DFT results

Task: estimate the PBEsol + Boltzmann transport with a constant mean free path result for TiSb2 (I4/mcm) (r2SCAN structure) (remark: not checked against measurements).
Answer: transverse orbital magnetoresistance Δρ/ρ at Bλ = 100 T nm (averaged over three axes) 3.5 %, transverse orbital magnetoresistance Δρ/ρ at Bλ = 1000 T nm (averaged over three axes) 110 %, longitudinal orbital magnetoresistance Δρ/ρ at Bℓ = 100 T nm, averaged over three axes 2.6 % and longitudinal orbital magnetoresistance Δρ/ρ at Bℓ = 1000 T nm, averaged over three axes 41 %

Task: estimate the r²SCAN + Boltzmann transport with a constant mean free path result for NiPdGe (P4/nmm) (r2SCAN structure) (remark: not checked against measurements).
Answer: transverse orbital magnetoresistance Δρ/ρ at Bλ = 100 T nm (averaged over three axes) 1.4 %, transverse orbital magnetoresistance Δρ/ρ at Bλ = 1000 T nm (averaged over three axes) 51 %, longitudinal orbital magnetoresistance Δρ/ρ at Bℓ = 100 T nm, averaged over three axes 0.97 % and longitudinal orbital magnetoresistance Δρ/ρ at Bℓ = 1000 T nm, averaged over three axes 31 %

Q: What does PBEsol + Boltzmann transport with a constant mean free path give for Nb5N6 (P63/mcm) (cell and coordinates from the r²SCAN meta-GGA) (remark: not checked against measurements)?
A: The transverse orbital magnetoresistance Δρ/ρ at Bλ = 100 T nm (averaged over three axes) is 2.3 %, the transverse orbital magnetoresistance Δρ/ρ at Bλ = 1000 T nm (averaged over three axes) is 42 %, the longitudinal orbital magnetoresistance Δρ/ρ at Bℓ = 100 T nm, averaged over three axes is 0.92 % and the longitudinal orbital magnetoresistance Δρ/ρ at Bℓ = 1000 T nm, averaged over three axes is 16 %.

Task: estimate the LAK + Boltzmann transport with a constant mean free path result for Ca5Ag3 (I4/mcm) (r2SCAN structure) (remark: not checked against measurements).
Answer: transverse orbital magnetoresistance Δρ/ρ at Bλ = 100 T nm (averaged over three axes) 8.2 %, transverse orbital magnetoresistance Δρ/ρ at Bλ = 1000 T nm (averaged over three axes) 140 %, longitudinal orbital magnetoresistance Δρ/ρ at Bℓ = 100 T nm, averaged over three axes 5.3 % and longitudinal orbital magnetoresistance Δρ/ρ at Bℓ = 1000 T nm, averaged over three axes 60 %

Task: estimate the r²SCAN + Boltzmann transport with a constant mean free path result for Ag5Pb2O6 (P-31m) (cell and coordinates from the r²SCAN meta-GGA) (remark: not checked against measurements).
Answer: transverse orbital magnetoresistance Δρ/ρ at Bλ = 100 T nm (averaged over three axes) 0.14 %, transverse orbital magnetoresistance Δρ/ρ at Bλ = 1000 T nm (averaged over three axes) 10 %, longitudinal orbital magnetoresistance Δρ/ρ at Bℓ = 100 T nm, averaged over three axes 0.008 % and longitudinal orbital magnetoresistance Δρ/ρ at Bℓ = 1000 T nm, averaged over three axes 0.39 %

Task: estimate the r²SCAN + Boltzmann transport with a constant mean free path result for Nb3Te4 (P63/m) (cell and coordinates from the r²SCAN meta-GGA) (remark: not checked against measurements; without dispersion, so weakly bound layers or chains may lie too far apart).
Answer: transverse orbital magnetoresistance Δρ/ρ at Bλ = 100 T nm (averaged over three axes) 1.4 %, transverse orbital magnetoresistance Δρ/ρ at Bλ = 1000 T nm (averaged over three axes) 57 %, longitudinal orbital magnetoresistance Δρ/ρ at Bℓ = 100 T nm, averaged over three axes 0.69 % and longitudinal orbital magnetoresistance Δρ/ρ at Bℓ = 1000 T nm, averaged over three axes 18 %

Task: estimate the LAK + Boltzmann transport with a constant mean free path result for Heusler Ni2NbGa (cell and coordinates from the r²SCAN meta-GGA) (remark: not checked against measurements; the lattice has imaginary phonons at 295 K in one or more functionals).
Answer: transverse orbital magnetoresistance Δρ/ρ at Bλ = 100 T nm (averaged over three axes) 0.57 %, transverse orbital magnetoresistance Δρ/ρ at Bλ = 1000 T nm (averaged over three axes) 34 %, longitudinal orbital magnetoresistance Δρ/ρ at Bℓ = 100 T nm, averaged over three axes 0.19 % and longitudinal orbital magnetoresistance Δρ/ρ at Bℓ = 1000 T nm, averaged over three axes 3.7 %

Q: What does r²SCAN + Boltzmann transport with a constant mean free path give for LaNi2Si (R-3m) (r2SCAN structure) (remark: not checked against measurements)?
A: The transverse orbital magnetoresistance Δρ/ρ at Bλ = 100 T nm (averaged over three axes) is 1.0 %, the transverse orbital magnetoresistance Δρ/ρ at Bλ = 1000 T nm (averaged over three axes) is 24 %, the longitudinal orbital magnetoresistance Δρ/ρ at Bℓ = 100 T nm, averaged over three axes is 0.52 % and the longitudinal orbital magnetoresistance Δρ/ρ at Bℓ = 1000 T nm, averaged over three axes is 14 %.

Task: estimate the PBEsol + Boltzmann transport with a constant mean free path result for Sc2Ir5SiB2 (P4/mbm) (cell and coordinates from the r²SCAN meta-GGA) (remark: not checked against measurements).
Answer: transverse orbital magnetoresistance Δρ/ρ at Bλ = 100 T nm (averaged over three axes) 1.7 %, transverse orbital magnetoresistance Δρ/ρ at Bλ = 1000 T nm (averaged over three axes) 41 %, longitudinal orbital magnetoresistance Δρ/ρ at Bℓ = 100 T nm, averaged over three axes 1.1 % and longitudinal orbital magnetoresistance Δρ/ρ at Bℓ = 1000 T nm, averaged over three axes 27 %

Task: estimate the r²SCAN + Boltzmann transport with a constant mean free path result for Ca5Au4 (P21/c) (r2SCAN structure, axes c < a < b) (remark: not checked against measurements).
Answer: transverse orbital magnetoresistance Δρ/ρ at Bλ = 100 T nm (averaged over three axes) 4.9 %, transverse orbital magnetoresistance Δρ/ρ at Bλ = 1000 T nm (averaged over three axes) 94 %, longitudinal orbital magnetoresistance Δρ/ρ at Bℓ = 100 T nm, averaged over three axes 3.0 % and longitudinal orbital magnetoresistance Δρ/ρ at Bℓ = 1000 T nm, averaged over three axes 39 %

Task: estimate the r²SCAN with spin–orbit coupling + Boltzmann transport with a constant mean free path result for CaAg (Cmcm) (r2SCAN structure, axes a < c < b) (remark: not checked against measurements).
Answer: transverse orbital magnetoresistance Δρ/ρ at Bλ = 100 T nm (averaged over three axes) 1.8 %, transverse orbital magnetoresistance Δρ/ρ at Bλ = 1000 T nm (averaged over three axes) 43 %, longitudinal orbital magnetoresistance Δρ/ρ at Bℓ = 100 T nm, averaged over three axes 0.55 % and longitudinal orbital magnetoresistance Δρ/ρ at Bℓ = 1000 T nm, averaged over three axes 12 %

Task: estimate the PBEsol + Boltzmann transport with a constant mean free path result for Pd5SnP (P4/mmm) (r2SCAN structure) (remark: not checked against measurements).
Answer: transverse orbital magnetoresistance Δρ/ρ at Bλ = 100 T nm (averaged over three axes) 0.92 %, transverse orbital magnetoresistance Δρ/ρ at Bλ = 1000 T nm (averaged over three axes) 34 %, longitudinal orbital magnetoresistance Δρ/ρ at Bℓ = 100 T nm, averaged over three axes 0.56 % and longitudinal orbital magnetoresistance Δρ/ρ at Bℓ = 1000 T nm, averaged over three axes 16 %

Task: estimate the r²SCAN + Boltzmann transport with a constant mean free path result for ZrHg3 (Pm-3m) (cell and coordinates from the r²SCAN meta-GGA) (remark: not checked against measurements; the lattice has imaginary phonons at 295 K in one or more functionals).
Answer: transverse orbital magnetoresistance Δρ/ρ at Bλ = 100 T nm (averaged over three axes) 2.3 %, transverse orbital magnetoresistance Δρ/ρ at Bλ = 1000 T nm (averaged over three axes) 41 %, longitudinal orbital magnetoresistance Δρ/ρ at Bℓ = 100 T nm, averaged over three axes 0.46 % and longitudinal orbital magnetoresistance Δρ/ρ at Bℓ = 1000 T nm, averaged over three axes 8.0 %

Q: What does LAK + Boltzmann transport with a constant mean free path give for Na2AuSn3 (P63/mmc) (cell and coordinates from the r²SCAN meta-GGA) (remark: not checked against measurements)?
A: The transverse orbital magnetoresistance Δρ/ρ at Bλ = 100 T nm (averaged over three axes) is 7.6 %, the transverse orbital magnetoresistance Δρ/ρ at Bλ = 1000 T nm (averaged over three axes) is 150 %, the longitudinal orbital magnetoresistance Δρ/ρ at Bℓ = 100 T nm, averaged over three axes is 3.9 % and the longitudinal orbital magnetoresistance Δρ/ρ at Bℓ = 1000 T nm, averaged over three axes is 43 %.

Task: estimate the r²SCAN + Boltzmann transport with a constant mean free path result for Pt2Al3 (P-3m1) (cell and coordinates from the r²SCAN meta-GGA) (remark: not checked against measurements).
Answer: transverse orbital magnetoresistance Δρ/ρ at Bλ = 100 T nm (averaged over three axes) 0.52 %, transverse orbital magnetoresistance Δρ/ρ at Bλ = 1000 T nm (averaged over three axes) 16 %, longitudinal orbital magnetoresistance Δρ/ρ at Bℓ = 100 T nm, averaged over three axes 0.21 % and longitudinal orbital magnetoresistance Δρ/ρ at Bℓ = 1000 T nm, averaged over three axes 5.4 %

Q: What does r²SCAN + Boltzmann transport with a constant mean free path give for yuanjiangite (AuSn) (cell and coordinates from the r²SCAN meta-GGA) (remark: not checked against measurements)?
A: The transverse orbital magnetoresistance Δρ/ρ at Bλ = 100 T nm (averaged over three axes) is 0.80 %, the transverse orbital magnetoresistance Δρ/ρ at Bλ = 1000 T nm (averaged over three axes) is 29 %, the longitudinal orbital magnetoresistance Δρ/ρ at Bℓ = 100 T nm, averaged over three axes is 0.40 % and the longitudinal orbital magnetoresistance Δρ/ρ at Bℓ = 1000 T nm, averaged over three axes is 13 %.